DFT results

When the (103) surface of Er2Mg2Ru [I4/mmm] (ending in Mg over Er) is calculated with r2SCAN, the surface energy is 1.30 J/m². We ran r2SCAN on a (010) slab of monoclinic YAsP₄ [P2₁/m, #11] (outermost layer a half-occupied layer of YAs, subsurface P, from the bulk band edges) and found that its electron affinity is 4.62 eV.